Computed values

DFT-r2SCAN predicts that an extra Bi atom in amorphous Pd80Si20 (relaxed from the largest voids, mean over sites) (remark: not checked against measurements; a learned potential made the glass) has a formation energy in the Bi-rich limit (bulk Bi reference) of 0.24 eV and a solution energy at the transition state of the lowest-barrier hop (bulk Bi reference) of 1.10 eV.
PBEsol on r2SCAN geometries predicts that Hf on Ni's site in NiSi2 in Fm-3m (rich limits set by the pure elements or spontaneous vacancies, ignoring other compounds) (remark: not checked against measurements) has a solution energy of Hf under Ni-rich conditions, relative to bulk Hf of 3.40 eV and a solution energy of Hf under Si-rich conditions, relative to bulk Hf of 2.05 eV.
DFT-r2SCAN predicts that Zn substituting for Zr (ZnZr) in zirconium disilicide in Cmcm, orthorhombic (rich limits from the elemental reference phases or the onset of spontaneous vacancy formation, neglecting secondary compound phases) (remark: not checked against measurements) has a solution energy of Zn under Zr-rich conditions, relative to bulk Zn of 3.82 eV and a solution energy of Zn under Si-rich conditions, relative to bulk Zn of 2.24 eV.
RPBE on r2SCAN geometries gives Ta substituting for Mo (TaMo) in trimolybdenum silicide in Pm-3n, cubic (rich limits from the elemental reference phases or the onset of spontaneous vacancy formation, neglecting secondary compound phases) (remark: not checked against measurements) a solution energy of Ta under Mo-rich conditions, relative to bulk Ta of -0.18 eV and a solution energy of Ta under Si-rich conditions, relative to bulk Ta of -0.59 eV.
PBEsol on r2SCAN geometries gives La substituting for Ir (LaIr) in iridium dioxide in P4₂/mnm, tetragonal (remark: not checked against measurements) a solution energy of La relative to bulk La and bulk Ir of -3.68 eV.
DFT-r2SCAN gives Ga substituting for P (GaP) in molybdenum phosphide in P-6m2, hexagonal (remark: not checked against measurements) a solution energy of Ga relative to bulk Ga and bulk P of 1.58 eV.
DFT-r2SCAN predicts that one extra Mg atom in a BPSG network with three B and two P to every 14 Si (charge state +1, E_F at midgap, averaged over the lowest-energy site of each cell) (remark: not checked against measurements; the glass is a bond-switching model; charge or spin leaves the guest in some cells; an electronic state is unsure) has a formation energy in the Mg-rich limit (bulk Mg reference) of -0.45 eV and an incorporation energy relative to an isolated Mg atom of -2.16 eV.
RPBE on rescaled r2SCAN geometries gives a Br interstitial defect (Brᵢ) in molybdenum mononitride in Pnma, orthorhombic (minimum-energy position, for HBr decomposing to dissolved Br and free H₂) (remark: not checked against measurements; the defect's cell may have distorted, which slightly raises its energy; the small cell strains the interstitial, raising its energy) a dissolution energy neglecting zero-point vibrations of 8.50 eV and an E_sol incl. r2SCAN ZPE of 8.53 eV.